With at 1064 nm, r2SCAN carried to HSE06's gap by Miller's rule, we obtain for hexagonal BaH5B (P6_3mc, #186) (wavelength: 1064) a maximum phase-matched d_eff at 1064 nm of 0.44 pm/V, a squared phase-matched non-linear coefficient over refractive index cubed at 1064 nm of 0.03 pm²/V², a powder d_eff (λ = 1064 nm) of 1.32 pm/V and a largest nonlinear optical coefficient d at 1064 nm with all waves polarised in the same direction of 3.22 pm/V.
With at 1064 nm, r2SCAN carried to HSE06's gap by Miller's rule, we obtain for Cs2BeTiO4 (F-43m) (wavelength: 1064) a maximum phase-matched d_eff at 1064 nm of 0.00 pm/V, a squared phase-matched non-linear coefficient over refractive index cubed at 1064 nm of 0.00 pm²/V², a powder d_eff (λ = 1064 nm) of 3.00 pm/V and a largest nonlinear optical coefficient d at 1064 nm with all waves polarised in the same direction of 4.10 pm/V.